Simulation summary

Formula, Space group, Case, Functional, Remark, Result
Pd₅V(1 0 0) slab, Cmmm, 5.8 Å film, LDA, -, density of electronic states g(E) within roughly 0.2 eV on either side of the Fermi level 1.165 states/eV per atom; maximum local spin moment 1.604 μB
RuNb₂Ta₂(0 0 1) slab, I4/mmm, 16.3 Å film, HISS, -, density of electronic states g(E) within roughly 0.2 eV on either side of the Fermi level 0.773 states/eV per atom
NiRh₈, I4/mmm, -, PBEsol, -, density of electronic states g(E) within roughly 0.2 eV on either side of the Fermi level 1.518 states/eV per atom
Al₄CuAg(11-20) slab, P3m1, 4.2 Å film, r2SCAN, "doubtful: the cells may differ in a second way, such as a distortion that only some of them made, so their differences needn't come from the stated change", density of electronic states g(E) within roughly 0.2 eV on either side of the Fermi level 0.435 states/eV per atom